First-principles data

| formula | system | functional | remark | result |
|---|---|---|---|---|
| amorphous InGaZnO4 bearing 6.9 OH groups per square nanometer | Si atom (bonded to 2 H and 2 Cl, and to O of the surface) of intact adsorbed SiH2Cl2, coverage 0.86 per nm² | r2SCAN ΔSCF on r2SCAN+rVV10 geometries | not checked against measurements; one small patch, and a learned potential made the glass; the surface is metastable, as it has a lower form; at best metastable, as a reacted form is lower | chemical shift of the silicon 2p3/2 binding energy relative to Si with 2 H and 2 Cl neighbours in SiH2Cl2 vapour -1.74 eV; Si 2p3/2 initial-state CLS (vs. Si bonded to 2 H and 2 Cl in gas-phase SiH2Cl2) -0.45 eV; electronic relaxation component of the Si 2p3/2 core-electron binding energy (CEBE) shift from Si coordinated by 2 H and 2 Cl in gas-phase SiH2Cl2 -1.29 eV |
| amorphous Al2O3 with 7.2 OH per nm² | Si atom (bonded to 4 Cl, and to O of the surface) of intact adsorbed SiCl4, coverage 0.90 per nm² | PBEsol ΔSCF on r2SCAN+rVV10 geometries | not checked against measurements; one small patch, and a learned potential made the glass; the surface is metastable, as it has a lower form; a bond of the surface opens | Si 2p3/2 XPS peak shift in binding energy, referenced to Si with 4 bonded Cl neighbours in SiCl4 vapour -1.62 eV |